DFT results

the aqueous cleavage of the Si-N bond of Si(NH2)2(OH)-NHSiH3 (a cluster model of silicon nitride) by acid hydrolysis with H3O⁺, 2 further explicit waters, etchant at 1 mol/L, associative path by r2SCAN-D4/SMD//B3LYP-D4 (remark: this method missed its lab check; probably overstates the barrier, as another protonated group would leave first; ωB97M-V's Si-N barriers are far below those from measured etch rates) → Gibbs energy barrier at 25 °C (largest rise from the reactants or any minimum reached first) 46.9 kJ/mol, log10 of the Eyring rate per bond in s⁻¹ (25 °C, 1 mol/L of etchant) 4.6
aqueous Si(OH)3-OSi(OH)2F + HF2⁻ reaction (Si–O cleavage, SiO2 cluster model), 3 extra explicit H2O, [etchant] = 1 M, associative pathway by ωB97M-V/C-PCM//B3LYP-D4 (remark: this method missed its lab check) → Gibbs energy barrier at 25 °C (largest rise from the reactants or any minimum reached first) 40.9 kJ/mol, log10 of the Eyring rate per bond in s⁻¹ (25 °C, 1 mol/L of etchant) 5.6
the aqueous cleavage of the Ge-Ge bond of GeH2(OH)-GeH3 (a cluster model of germanium) by NH2O⁻, 3 further explicit waters, etchant at 1 mol/L, associative path by PBE0-D3(BJ)/SMD//B3LYP-D4 (remark: this method missed its lab check; ωB97M-V's barriers for Ge and SiGe are far above those from measured etch rates) → Gibbs energy barrier at 25 °C (largest rise from the reactants or any minimum reached first) 76.6 kJ/mol, log10 of the Eyring rate per bond in s⁻¹ (25 °C, 1 mol/L of etchant) -0.6
the aqueous cleavage of the Hf-O bond of HfF3-OSi(OH)3 (a cluster model of a silicate of Hf) by H3PO4, 3 further explicit waters, etchant at 1 mol/L, a path on which the metal first binds the new group by ωB97M-V/C-PCM//B3LYP-D4 (remark: this method missed its lab check; the metal has fewer neighbors than in many solids, so may react far more easily than its film; the metal may hold too few waters; ωB97M-V's barriers on metals are below measured ones; forms with a further bridge, which can be much lower, were left out) → Gibbs energy barrier at 25 °C (largest rise from the reactants or any minimum reached first) 48.1 kJ/mol, log10 of the Eyring rate per bond in s⁻¹ (25 °C, 1 mol/L of etchant) 4.4
Si–O bond cleavage in Si(OH)2F-OSiH3 (a cluster model of SiO2) by H3PO4 in aqueous solution, 6 extra explicit H2O, [etchant] = 1 M, associative pathway by LC-ωPBE-D3(BJ)/SMD//B3LYP-D4 (remark: this method missed its lab check) → Gibbs energy barrier at 25 °C (largest rise from the reactants or any minimum reached first) 62.5 kJ/mol, log10 of the Eyring rate per bond in s⁻¹ (25 °C, 1 mol/L of etchant) 1.8
Ge–Ge scission by F⁻ in aqueous media (germanium modeled as the GeH2(GeH3)–GeH3 cluster), 1 further explicit water, etchant at 1 mol/L, an alternative to the lowest path found, direct path with no adduct by r2SCAN-D4/SMD//B3LYP-D4 (remark: this method missed its lab check; rough, as a constrained structure stands in for a saddle; with so few waters the barrier may be far off; ωB97M-V's barriers for Ge and SiGe are far above those from measured etch rates) → Gibbs energy barrier at 25 °C (largest rise from the reactants or any minimum reached first) 109.9 kJ/mol
Si–O bond cleavage in Si(OH)3-OSi(OH)3 (a cluster model of SiO2) by H3PO4 in aqueous solution, 1 further explicit water, etchant at 1 mol/L, a second alternative to the lowest path found, associative path by LC-ωPBE-D3(BJ)/SMD//B3LYP-D4 (remark: this method missed its lab check) → Gibbs energy barrier at 25 °C (largest rise from the reactants or any minimum reached first) 77.2 kJ/mol
the aqueous cleavage of the Ti-N bond of Ti(NH2)3-NHTi(NH2)3 (a cluster model of a nitrogen-rich nitride of Ti) by H3PO4, 3 further explicit waters, etchant at 1 mol/L, an alternative to the lowest path found, a path on which the metal first binds the new group by ωB97M-V/C-PCM//B3LYP-D4 (remark: this method missed its lab check; the metal has fewer neighbors than in many solids, so may react far more easily than its film; the metal may hold too few waters; ωB97M-V's barriers on metals are below measured ones; forms with a further bridge, which can be much lower, were left out) → Gibbs energy barrier at 25 °C (largest rise from the reactants or any minimum reached first) 57.5 kJ/mol
Si–Ge bond oxidation in Si(OH)2F-GeH3 (SiGe model cluster) by aqueous HO2⁻, extra explicit H2O: 3, etchant: 1 mol/L, reaction type: multistep oxidation by LC-ωPBE-D3(BJ)/SMD//B3LYP-D4 (remark: this method missed its lab check; the vibrations don't confirm a saddle; ωB97M-V's barriers for Ge and SiGe are far above those from measured etch rates) → Gibbs energy barrier at 25 °C (largest rise from the reactants or any minimum reached first) 49.8 kJ/mol, log10 of the Eyring rate per bond in s⁻¹ (25 °C, 1 mol/L of etchant) 4.1
acid hydrolysis of the Si-O bond in the silicon oxynitride cluster model Si(OH)3-OSi(NH2)3 by aqueous H3O⁺, 3 extra explicit H2O, [etchant] = 1 M, associative pathway by PBE0-D3(BJ)/SMD//B3LYP-D4 (remark: this method missed its lab check) → Gibbs energy barrier at 25 °C (largest rise from the reactants or any minimum reached first) 103.9 kJ/mol, log10 of the Eyring rate per bond in s⁻¹ (25 °C, 1 mol/L of etchant) -5.4
Si(OH)3-Si(SiH3)(GeH3)2 SiGe cluster model with its Si-Si bond oxidized by HO2⁻ in aqueous solution, extra explicit H2O: 3, etchant: 1 mol/L, reaction type: multistep oxidation by ωB97M-V/C-PCM//B3LYP-D4 (remark: this method missed its lab check) → Gibbs energy barrier at 25 °C (largest rise from the reactants or any minimum reached first) 33.8 kJ/mol, log10 of the Eyring rate per bond in s⁻¹ (25 °C, 1 mol/L of etchant) 6.9
cleavage of the Al–O bond by H2O2 (O–O bond retained) in water for the Al(OH)F(H2O)-OAl(OH)2(H2O) cluster model of Al2O3, 3 additional explicit water molecules, 1 M etchant, pathway in which the metal first binds the incoming group by r2SCAN-D4/SMD//B3LYP-D4 (remark: this method missed its lab check; the metal has fewer neighbors than in many solids, so may react far more easily than its film; the metal may hold too few waters; ωB97M-V's barriers on metals are below measured ones; forms with a further bridge, which can be much lower, were left out) → Gibbs energy barrier at 25 °C (largest rise from the reactants or any minimum reached first) 45.2 kJ/mol, log10 of the Eyring rate per bond in s⁻¹ (25 °C, 1 mol/L of etchant) 4.9
aqueous cleavage of the Si-H bond of SiH2(NH2)-H (a cluster model of hydrogen-rich nitride or polysilazane) by HF, second alternative to the lowest reaction path found, via an associative mechanism, 3 extra explicit waters, c(etchant) = 1 mol/L by LC-ωPBE-D3(BJ)/SMD//B3LYP-D4 (remark: this method missed its lab check) → Gibbs energy barrier at 25 °C (largest rise from the reactants or any minimum reached first) 115.0 kJ/mol
cleavage of the Si–N bond in the silicon nitride model cluster Si(NHSiH3)(NH2)2-NHSiH3 by aqueous OH⁻ in the presence of N(CH3)4⁺, microsolvated by 3 additional H2O, c(preassociated etchant) = 1 mol/L, associative path by LC-ωPBE-D3(BJ)/SMD//B3LYP-D4 (remark: this method missed its lab check; ωB97M-V's Si-N barriers are far below those from measured etch rates) → Gibbs energy barrier at 25 °C (largest rise from the reactants or any minimum reached first) 52.5 kJ/mol, log10 of the Eyring rate per bond in s⁻¹ (25 °C, 1 mol/L of preassociated etchant) 3.6
oxidation of the Si–C bond in Si(OSiH3)(OH)2-CH3 (a cluster model of a low-k organosilicate dielectric) by aqueous H2SO5, +3 explicit H2O, [preassociated etchant] = 1 M, stepwise oxidation by LC-ωPBE-D3(BJ)/SMD//B3LYP-D4 (remark: this method missed its lab check) → Gibbs energy barrier at 25 °C (largest rise from the reactants or any minimum reached first) 174.2 kJ/mol, log10 of the Eyring rate per bond in s⁻¹ (25 °C, 1 mol/L of preassociated etchant) -17.7
aqueous MoO2(OH)-OMoO2OH + OH⁻ reaction (Mo–O cleavage, MoO3 cluster model), hydrolysis reaction, 2 additional explicit waters, etchant concentration 1 mol/L by PBE0-D3(BJ)/SMD//B3LYP-D4 (remark: this method missed its lab check; the metal has fewer neighbors than in many solids, so may react far more easily than its film; the metal may hold too few waters; ωB97M-V's barriers on metals are below measured ones; forms with a further bridge, which can be much lower, were left out) → Gibbs energy barrier at 25 °C (largest rise from the reactants or any minimum reached first) 37.5 kJ/mol, log10 of the Eyring rate per bond in s⁻¹ (25 °C, 1 mol/L of etchant) 6.2
SiH3-SiH3 + F⁻ in water, Si-Si bond cleavage (cluster model of silicon), 4 extra explicit H2O, [etchant] = 1 M, associative pathway by r2SCAN-D4/SMD//B3LYP-D4 (remark: this method missed its lab check; rough, as its top isn't a saddle) → Gibbs energy barrier at 25 °C (largest rise from the reactants or any minimum reached first) 89.7 kJ/mol, log10 of the Eyring rate per bond in s⁻¹ (25 °C, 1 mol/L of etchant) -2.9
Zn-O bond cleavage in Zn(OH)(H2O)2-OZn(OH)(H2O)2 (a cluster model for In, Ga, Zn or Sn oxides such as IGZO or ITO) by HF2⁻ in aqueous solution, 3 addl. explicit H2O, 1 M etchant, alt. path (not lowest found), ligand association at the metal first by r2SCAN-D4/SMD//B3LYP-D4 (remark: this method missed its lab check; the metal has fewer neighbors than in many solids, so may react far more easily than its film; the metal may hold too few waters; ωB97M-V's barriers on metals are below measured ones; forms with a further bridge, which can be much lower, were left out) → Gibbs energy barrier at 25 °C (largest rise from the reactants or any minimum reached first) 40.4 kJ/mol
the aqueous oxidation of the Si-Ge bond of Si(GeH3)(OH)2-GeH3 (a cluster model of SiGe) by H2O2, no further explicit waters, etchant at 1 mol/L, one-step oxidation by r2SCAN-D4/SMD//B3LYP-D4 (remark: this method missed its lab check; ωB97M-V's barriers for Ge and SiGe are far above those from measured etch rates) → Gibbs energy barrier at 25 °C (largest rise from the reactants or any minimum reached first) 69.2 kJ/mol, log10 of the Eyring rate per bond in s⁻¹ (25 °C, 1 mol/L of etchant) 0.7
aqueous cleavage of the Si-O bond of Si-OH at a corner of the cage Si4O6, whose other corners bear H (a cluster model of SiO2) by OH⁻, 3 additional explicit waters, etchant concentration 1 mol/L, associative mechanism, alternative to the lowest-energy path located by ωB97M-V/SMD//B3LYP-D4 (remark: this method missed its lab check) → Gibbs energy barrier at 25 °C (largest rise from the reactants or any minimum reached first) 64.1 kJ/mol
the aqueous oxidation of the Si-Si bond of SiH3-SiH3 (a cluster model of silicon) by HO2⁻, 6 further explicit waters, etchant at 1 mol/L, multistep oxidation by r2SCAN-D4/SMD//B3LYP-D4 (remark: this method missed its lab check) → Gibbs energy barrier at 25 °C (largest rise from the reactants or any minimum reached first) 35.6 kJ/mol, log10 of the Eyring rate per bond in s⁻¹ (25 °C, 1 mol/L of etchant) 6.6
aqueous cleavage of the Si-O bond of Si(CH=CH2)(CH3)2-OSiH3 (a cluster model of a silylated oxide or low-k film) by HF, 3 extra explicit H2O, [etchant] = 1 M, associative pathway by r2SCAN-D4/SMD//B3LYP-D4 (remark: this method missed its lab check) → Gibbs energy barrier at 25 °C (largest rise from the reactants or any minimum reached first) 93.6 kJ/mol, log10 of the Eyring rate per bond in s⁻¹ (25 °C, 1 mol/L of etchant) -3.6
aqueous Si-N bond scission in Si(OSiH3)2(NH2)-NHSiH3, a silicon oxynitride cluster, by HF in the presence of HCl, 3 more waters included explicitly, 1 mol dm⁻³ etchant with its components already associated, proceeds associatively, not by the lowest path found by PBE0-D3(BJ)/SMD//B3LYP-D4 (remark: this method missed its lab check; ωB97M-V's Si-N barriers are far below those from measured etch rates) → Gibbs energy barrier at 25 °C (largest rise from the reactants or any minimum reached first) 45.1 kJ/mol
Si-N cleavage reaction in the SiN_x wet etch by aqueous H3PO4 (model cluster SiF3-NHSiF3), 3 additional explicit waters, etchant concentration 1 mol/L, associative mechanism, alternative to the lowest-energy path located by PBE0-D3(BJ)/SMD//B3LYP-D4 (remark: this method missed its lab check; ωB97M-V's Si-N barriers are far below those from measured etch rates) → Gibbs energy barrier at 25 °C (largest rise from the reactants or any minimum reached first) 42.2 kJ/mol